Calculated properties

Fluorine atoms inserted at random interstitial positions in scandium trialuminide (Pm-3m) (mean over directions with stationary atoms, 12.0 defects for every 100 sites of the host lattice) was studied in PBEsol + Kubo-Greenwood (remark: not checked against measurements; the interstitials may not be on their most stable site; not fully relaxed), where its residual resistivity ρ_0 equals 120 uOhm cm and its specific residual resistivity of the defects ρ_0/c equals 10 μΩ cm per % of sites.
Within PBEsol + Kubo-Greenwood, randomly placed F atoms on Si sites in NiSi (Pnma) (3.1 per 100 lattice sites, or 6% of the Si sites, atoms at rest, averaged over directions) (remark: a cell changed shape, which a film might not allow) is found to have a residual resistivity ρ_0 of 83.3 uOhm cm and a specific residual resistivity of the defects ρ_0/c of 27 μΩ cm per % of sites.
Within LDA + Kubo-Greenwood on PBEsol geometries, anti-site disordering in intermetallic PtAl (P2_13) (degree of long-range order η = 0.00, 1 for perfect order, 0 for a random alloy, no lattice vibrations, isotropic average) (remark: not checked against measurements; the lattice partly rebuilt itself on relaxing; a cell changed shape, which a film might not allow; not fully relaxed) is found to have a residual resistivity ρ_0 of 132 uOhm cm.
Randomly placed Si vacancies in VSi2 (P6222) (5.8 per 100 lattice sites, or 9% of the Si sites, begun with parallel moments, atoms at rest, averaged over directions, two spin channels in parallel) was studied in r2SCAN + Kubo-Greenwood on PBEsol geometries (remark: spin mixing could raise it; the host has few or slow carriers, so it may be off severalfold; some moments ended antiparallel, which may not be the lowest order; this functional tends to overestimate metals' moments), where its residual resistivity ρ_0 equals 177 uOhm cm and its specific residual resistivity of the defects ρ_0/c equals 30 μΩ cm per % of sites.
Within PBEsol + Kubo-Greenwood, Ar randomly substituted for Ru in ruthenium (P6_3/mmc) (mean over directions with stationary atoms, 3.1 defects for every 100 sites of the host lattice) is found to have a residual resistivity ρ_0 of 32.7 uOhm cm and a specific residual resistivity of the defects ρ_0/c of 10 μΩ cm per % of sites.
Br randomly substituted for Mo in molybdenum (Im-3m) (mean over directions with stationary atoms, 6.0 defects for every 100 sites of the host lattice) was studied in PBEsol + Kubo-Greenwood, where its residual resistivity ρ_0 equals 49.7 uOhm cm and its specific residual resistivity of the defects ρ_0/c equals 8.3 μΩ cm per % of sites.
Within LDA + Kubo-Greenwood on PBEsol geometries, F randomly substituted for Co in cobalt disilicide (Fm-3m) (concentration 36% on the cobalt sublattice, 12.1 per 100 sites overall, frozen ions, orientationally averaged) (remark: the true value may be far higher, owing to localization; the lattice partly rebuilt itself on relaxing; a cell changed shape, which a film might not allow) is found to have a residual resistivity ρ_0 of 345 uOhm cm and a specific residual resistivity of the defects ρ_0/c of 29 μΩ cm per % of sites.
Ta randomly substituted for Ir in iridium (Fm-3m) (mean over directions with stationary atoms, 2.9 defects for every 100 sites of the host lattice) was studied in PBEsol + Kubo-Greenwood (remark: spin-orbit coupling, which is left out, would probably raise it), where its residual resistivity ρ_0 equals 7.6 uOhm cm and its specific residual resistivity of the defects ρ_0/c equals 2.6 μΩ cm per % of sites.
Within PBEsol + Kubo-Greenwood, Mg randomly substituted for W in tungsten (Im-3m) (mean over directions with stationary atoms, 6.0 defects for every 100 sites of the host lattice) (remark: spin-orbit coupling, which is left out, would probably raise it) is found to have a residual resistivity ρ_0 of 42.7 uOhm cm and a specific residual resistivity of the defects ρ_0/c of 7.1 μΩ cm per % of sites.
P randomly substituted for Al in copper dialuminide (I4/mcm) (concentration 18% on the aluminum sublattice, 11.9 per 100 sites overall, frozen ions, orientationally averaged) was studied in LDA + Kubo-Greenwood on PBEsol geometries (remark: many defects may have changed form on relaxing; not fully relaxed), where its residual resistivity ρ_0 equals 60.2 uOhm cm and its specific residual resistivity of the defects ρ_0/c equals 5.1 μΩ cm per % of sites.
Randomly distributed Ni vacancies in trinickel aluminide (Pm-3m) (12.0 defects per 100 total sites or 16% of Ni sites, initial moments parallel, no phonons, isotropic average, spin-up and spin-down conductivities summed) was studied in r2SCAN + Kubo-Greenwood on PBEsol geometries (remark: over 15% unsure, as the sampled cells differ; spin mixing could raise it; spin-orbit coupling, which is left out, would probably raise it; any ferromagnetism of this host is weak, and may not be real; a cell changed shape, which a film might not allow; this functional tends to overestimate metals' moments), where its residual resistivity ρ_0 equals 66.3 uOhm cm and its specific residual resistivity of the defects ρ_0/c equals 5.5 μΩ cm per % of sites.
Rh randomly substituted for Al in aluminum (Fm-3m) (mean over directions with stationary atoms, 12.0 defects for every 100 sites of the host lattice) was studied in PBEsol + Kubo-Greenwood, where its residual resistivity ρ_0 equals 45.3 uOhm cm and its specific residual resistivity of the defects ρ_0/c equals 3.8 μΩ cm per % of sites.
Si randomly substituted for Co in dicobalt silicide (Pnma) (3.1 defects per 100 total sites or 5% of Co sites, initial moments parallel, no phonons, isotropic average, spin-up and spin-down conductivities summed) was studied in r2SCAN + Kubo-Greenwood on PBEsol geometries (remark: the extrapolation to zero broadening is over 20% unsure; may be somewhat high, as the method gives the perfect crystal a resistivity too; spin mixing could raise it; unreliable and perhaps mostly an artifact, as the method gives even the perfect crystal a sizable resistivity; the host has few or slow carriers, so it may be off severalfold; any ferromagnetism of this host is weak, and may not be real; this functional tends to overestimate metals' moments), where its residual resistivity ρ_0 equals 110 uOhm cm and its specific residual resistivity of the defects ρ_0/c equals 35 μΩ cm per % of sites.
Within PBEsol + Kubo-Greenwood, Si randomly substituted for Zr in zirconium disilicide (Cmcm) (concentration 18% on the zirconium sublattice, 5.9 per 100 sites overall, frozen ions, orientationally averaged) (remark: many defects may have changed form on relaxing; not fully relaxed) is found to have a residual resistivity ρ_0 of 137 uOhm cm and a specific residual resistivity of the defects ρ_0/c of 23 μΩ cm per % of sites.
Randomly placed Ga atoms on Si sites in TiSi2 (Fddd) (11.9 per 100 lattice sites, or 18% of the Si sites, atoms at rest, averaged over directions) was studied in r2SCAN + Kubo-Greenwood on PBEsol geometries, where its residual resistivity ρ_0 equals 23.6 uOhm cm and its specific residual resistivity of the defects ρ_0/c equals 2.0 μΩ cm per % of sites.
Ti randomly substituted for Cu in copper (Fm-3m) (mean over directions with stationary atoms, 5.8 defects for every 100 sites of the host lattice) was studied in LDA + Kubo-Greenwood on PBEsol geometries, where its residual resistivity ρ_0 equals 66.5 uOhm cm and its specific residual resistivity of the defects ρ_0/c equals 12 μΩ cm per % of sites.